According to transition-state theory on r2SCAN+rVV10, the reaction Si-O + NH3 → Si-NH2 + H-O of one molecule with one Si-O bond in amorphous HfSiO4 (at one 1.59 Å bond picked as typical, with the attacked Si bonded to 4 O, and the leaving O to 1 Si and 1 Hf at an angle of 157° to the bond) (remark: not checked against measurements; a learned potential made the glass; other bonds change too; may be several orders of magnitude too high; the search is unsure in glasses with a metal; includes the molecule's move from another atom, where it may react more easily; the attacked bond doesn't fully break; a higher saddle may lie on the way; no tunnelling or back reaction) has a common logarithm of the rate constant in s⁻¹ at T = 25 °C, given a molecule neighboring the bond of -40.6.
At the r2SCAN+rVV10 level, the band of the Si-Cl stretch of Cl bonded to Si (one mode per cell) at the reacting site after the step GeCl4(g) → GeCl3* + Cl* (at two bonded surface atoms (bare Si and bare Si)) on otherwise H-terminated Si(110) (cell area 1.3 nm²) (remark: the product may have lower forms) shows a harmonic frequency ω of 522 cm⁻¹ and a harmonic wavenumber ν̃ of the deuterated analogue (D instead of H) of 523 cm⁻¹.